Calculated properties

According to Boltzmann equation in the hybrid HSE06, magnesium aluminum oxide spinel (temperature: 300) has a mean lattice thermal conductivity at 300 K by the Boltzmann equation in HSE06 of 36.16 W/(m K), a lattice thermal conductivity in its worst direction at 300 K by the Boltzmann equation in HSE06 of 36.16 W/(m K), a ratio of the best direction's lattice thermal conductivity to the worst's at 300 K by the Boltzmann equation in HSE06 of 1.00, a mean width of the phonons, as a share of their frequency, at 300 K by the Boltzmann equation in HSE06 of 0.79 % and a share of the lattice thermal conductivity that is tunnelling between modes at 300 K by the Boltzmann equation in HSE06 of 3.45 %. Measurements on it find a thermal conductivity of 15.1 W/(m K) (spinel, ceramic).
According to r2SCAN, over all directions, Zn2Cd4Ca2BaP6 [#12] has an electron effective mass of 0.25 electron masses.
At the r2SCAN level, Si3B3O9N [#155] shows a density of 1.38 g/cm³ and a cohesive energy of 6.55 eV/atom.
According to HSE06, GeSb [C2/m] has a calculated least direct gap of 0.60 eV.
According to r2SCAN, the Pt2PdTa (010) surface [#59] has a surface energy of 2.0 J/m².
At the r2SCAN level, Co2CrMgP2 [#11] shows a volume of 12 Å³ per atom.
According to PBEsol, the (112) surface of WRe [P4/nmm] has a surface energy of 3.5 J/m².
At the r2SCANh, of the electrons alone, at long wavelengths level, W3Tm2O12 [#32] shows a refractive index of 1.742 and a birefringence of 0.040.
According to r2SCAN+rVV10, HgTe6 [#5] has a volume of 33 Å³ per atom.
At the HSE06 level, BiCu3La3Sb3 [#161] shows a formation energy of -1.0 eV per atom.
At the r2SCAN level, NbNaSiO5 [#14] shows a formation energy of -2.9 eV per atom.
At the r2SCAN level, CrAl2O6 [#136] shows a magnetic moment of 0.0 μB per atom.
According to HSE06, TaRhO4 [#109] has a calculated band gap of 2.7 eV.
At the HSE06 with spin-orbit coupling level, Bi2GeO5 [Cmc21] shows an excess of the least direct gap over the band gap with spin-orbit coupling in HSE06 of 0.16 eV.
At the an independent-particle absorption spectrum (r2SCAN, shifted to HSE06's gap) level, Mo2MgO6 [#136] shows a long-wave birefringence by independent particles of 0.246, a spread of the onset of absorption between polarisations of 0.00 eV, a long-wave refractive index by independent particles of 2.69, an electronic permittivity by independent particles of 7.25, a limiting solar efficiency of a film 50 nm thick of 9.9 % and a calculated height of the onset of absorption above the band gap of 0.24 eV.
According to the bands' velocities (r2SCAN, with PBEsol's spin-orbit correction), Sc8Sb7Te [Fm-3m] (spin-orbit: if heavy) has a plasma energy in r2SCAN, with any correction for spin-orbit coupling of 2.88 eV.